BaRhGa₆ (P4/mmm) | r2SCAN meta-GGA | NN Ga–Ga separation 2.57 Å | Rh–Ga nearest-neighbor distance 2.57 Å | Ba–Ga nearest-neighbor distance 3.36 Å
Co2Sn13 (P-1) | r2SCAN meta-GGA | elastic constant C11 76.8 GPa | elastic constant C12 27.5 GPa | elastic constant C13 34.8 GPa | elastic constant C22 108 GPa | elastic constant C23 44.9 GPa | elastic constant C33 103 GPa
VFe₄Au (F-43m) | r2SCAN meta-GGA | V/N 13.2 Å³ per atom
ScAg₂Zn₉ (R-3m) | r2SCAN meta-GGA | formation energy from the elements -0.15 eV per atom